DFT results

1. cubic zirconia: PBEsol bulk modulus B$_0$ 254 GPa [experiment: ZrO2 (cubic, Fm-3m): bulk modulus = 239 GPa (film, nanostructure, nanocrystalline, 5-10 nm grains, stabilizer-free, derived from indentation, nanoindentation)]
2. barium hexafluoroplumbate [R-3m]: optB86b-vdW (remark: doubtful: it includes the strain energy of another functional's geometry) E$_{form}$ -2.8 eV atom⁻¹
3. Pd3Ga [Pm-3m]: HSE06 volume 15 Å^3/atom
4. CsGeO$_6$I [P312]: PBE0 computed band gap E$_g$ 5.4 eV